Calculated properties

r2SCAN gives NiPd₄Al in Cmmm a bulk modulus of 177 GPa.
r2SCAN+rVV10 predicts that VIn₃Al₈Sb₁₂ in P1 has a bulk modulus of 54 GPa.
r2SCAN gives Pd₅Cu₂Sb in I4/mmm a bulk modulus of 168 GPa.
r2SCAN predicts that CaRh₆SiSb₃ in P-6m2 has a bulk modulus of 170 GPa.
r2SCAN+rVV10 gives Ag₂HfTe₃ in C2/m a bulk modulus of 42 GPa.
r2SCAN predicts that Hf15Ti16FeAl16 in P-3m1 has a bulk modulus of 114 GPa.
r2SCAN gives Sm₃Ga₄ in Immm a bulk modulus of 72 GPa.
r2SCAN gives CrNbI6 in R3 a bulk modulus of 10 GPa.